Computed values

1. 4H-SiC (P6₃mc, hexagonal), carbon divacancy, 4H polytype, charge -2, on the C site with 4 Si at 1.89 Å: DFT-r2SCAN (remark: such values missed their lab check) initial-state ΔBE(C 1s) w.r.t. perfect crystal (one atom at r = 2.6 Å from defect center, 3rd highest value of 3 site types at this r) -0.91 eV, C 1s BE shift vs. defect-free bulk in the initial-state approximation (single atom 2.6 Å from the defect centre, 2nd highest in value of 3 environments at this distance) -0.82 eV, initial-state C 1s core-level binding-energy shift relative to the perfect crystal (single atom 2.6 Å from the defect center, highest value among 3 inequivalent sites at that distance) -0.68 eV, initial-state shift in C 1s core-electron binding energy (ΔCEBE) from its perfect-crystal value, for a single atom 2.8 Å from the defect center -1.03 eV, initial-state ΔEB(C 1s), defective minus perfect crystal, for a single atom 3.4 Å from the defect centre (lower signed value of 2 site types there) -0.68 eV, initial-state ΔEB(C 1s) w.r.t. perfect crystal (one atom at r = 3.4 Å from defect center, higher-valued of 2 site types at this r) -0.37 eV
2. C (Fd-3m), interstitial N, charge -1: DFT-r2SCAN (remark: such values missed their lab check) initial-state shift in C 1s core-electron binding energy (ΔCEBE) from its perfect-crystal value, for a single atom 1.3 Å from the defect center -5.13 eV, average change in carbon 1s binding energy from its perfect-crystal value for 2 atoms 1.4 Å from the defect center (initial-state approximation) -0.71 eV, C 1s BE(defective) − BE(pristine), initial state only, 2-atom mean for the lower-valued of 2 kinds of site at 2.2 Å from the defect centre -1.96 eV, initial-state ΔEB(C 1s) w.r.t. perfect crystal (avg. of 4 atoms at r = 2.2 Å from defect center, higher-valued of 2 site types at this r) -0.99 eV, average change in carbon 1s binding energy from its perfect-crystal value for 2 atoms 2.4 Å from the defect center (initial-state approximation) -0.72 eV, average change in carbon 1s binding energy from its perfect-crystal value for 2 atoms 2.5 Å from the defect center (initial-state approximation) -0.50 eV